Computed values

Q: What does r2SCAN meta-GGA give for the (0001) surface of Zr12Au4C9Sb6 [P-31m]?
A: The γ_surf is 0.13 J/m².

Q: What does r2SCAN meta-GGA give for the AgHgPd₄Y (010) surface [Cmmm, #65]?
A: The γ_surf is 0.65 J/m².